First-principles data

formula, space group, functional, C_abs/V of a small sphere in water (400–700 nm) [μm²/μm³], C_abs/V of a small sphere in water (700–1350 nm) [μm²/μm³]
Zr3GeAs2, Immm, r²SCAN, 13, 9.7
CaHf3Zr2N6, C2/m, r²SCAN, 45, 3.3
Ca3PtAl3, C2/m, r²SCAN, 30, 5.0
IrPt2Zn6, C2/m, r²SCAN, 18, 4.8
SrCuBiSb, P4/nmm, r2SCAN+rVV10, 24, 5.1
Ca2Ag5Al5, Amm2, r²SCAN, 14, 5.0
NaCu4Sb2, R-3m, r²SCAN, 15, 8.3
Mn2FeB2, Cmmm, r²SCAN, 17, 4.1